DFT results

Within r²SCAN, TiV3N4 (Pm-3m, No. 221) is found to have a V/N of 9.1 Å³ per atom.
Within r²SCAN, Ni2CuC2 (R-3m, No. 166) is found to have a V/N of 9.6 Å³ per atom.
Within r²SCAN, ZrGe2N4 (Pnma, No. 62) is found to have a V/N of 13.3 Å³ per atom.
Within r²SCAN, Sr2YAlO5 (P21/m) is found to have a V/N of 14.7 Å³ per atom.
AlSi3 (Imma, No. 74) was studied in r²SCAN, where its V/N equals 19.2 Å³ per atom.
Mn3PtAs2 (I-42d) was studied in r²SCAN, where its V/N equals 17.1 Å³ per atom.
Within r²SCAN, Co3Be (P4/mmm) is found to have a V/N of 9.9 Å³ per atom.
Sr2CoPdO4 (Pm, No. 6) was studied in r2SCAN+U, where its V/N equals 14.9 Å³ per atom.
Within r²SCAN, Y2CoVN4 (P21/c, No. 14) is found to have a V/N of 12.1 Å³ per atom.
TaMn2SiC2 (P63/mmc, No. 194) was studied in r²SCAN, where its V/N equals 11.2 Å³ per atom.
Within r²SCAN, CoPd5Ge3 (P-62m, No. 189) is found to have a V/N of 14.7 Å³ per atom.
Within r²SCAN, CuHfO3 (P-1, No. 2) is found to have a V/N of 11.2 Å³ per atom.